{"compound": "Sr2FeTaO6", "space_group": "P21/c, No. 14", "method": "HSE06 hybrid DFT", "remark": "not the ground state", "magnetic moment per atom [μB per atom]": 0.50}
{"compound": "TiNi8(100) surface", "space_group": "I4/mmm, No. 139", "system": "7.4 Å thick layer", "method": "HSE06 hybrid DFT", "magnetic moment per atom [μB per atom]": 0.56}
{"compound": "CdI2-type CoBr2", "method": "DFT-LDA", "magnetic moment per atom [μB per atom]": 1.00}
{"compound": "Pd8Ag", "system": "(100) thin film, ~8 Å thick ({110} of the parent cubic lattice), outermost Pd replaced by Co", "method": "DFT (PBEsol)", "magnetic moment per atom [μB per atom]": 0.86}
{"compound": "W2CoNi", "space_group": "C2/m", "system": "(010) surface, 6.9 Å film", "method": "HSE06 hybrid DFT", "magnetic moment per atom [μB per atom]": 0.47}
{"compound": "CoCu6Al(11-20) surface", "space_group": "R-3m, No. 166", "system": "6.0 Å thick layer", "method": "HISS", "magnetic moment per atom [μB per atom]": 0.24}
{"compound": "beta-BiFeO3(100) surface", "system": "11.1 Å thick layer", "method": "DFT (PBEsol)", "remark": "not the ground state", "magnetic moment per atom [μB per atom]": 0.72}
{"compound": "Co3Ni", "space_group": "Pmmn", "method": "PBEsol+SOC", "magnetic moment per atom [μB per atom]": 1.36}